compound, symmetry, system, functional, λe-ph, electronic mean free path ℓ at 300 K [nm], measured
Ti2Nb4N3, Cm, -, r²SCAN, 0.305, 6.370, -
orthorhombic NiGe, Pnma, +1.5% uniaxial strain along [010], r²SCAN, 0.218, 13.10, -
Be, P63/mmc, +3.6% shear strain between [0001] and [11-20], r²SCAN, 0.179, 61.66, unstrained Be (P63/mmc): electron–phonon coupling constant = 0.24 (empirical value)
RuCoAl2, Fm-3m, -, PBEsol, 0.169, 20.99, -
Y2Cu2Zn, Immm, -, r²SCAN, 0.686, 3.431, -
TaVW2, P2/m, on the lattice of TaNbW2, PBEsol, 0.522, 6.766, -
CaAg3Ga2, Cmmm, -, r²SCAN, 0.572, 8.018, -
Ca2PdSn3, Cm, -, r²SCAN, 0.433, 5.935, -
MgSc2Cd, Fm-3m, on the lattice of MgSc2In, r²SCAN, 0.215, 5.641, -
La2AlSi2, Immm, on the lattice of La2InSi2, PBEsol, 0.929, 3.158, -
Hf2TiSi6, C222, -, r²SCAN, 0.411, 8.380, -
IrAg3, Pm-3m, -, r²SCAN, 0.262, 11.60, -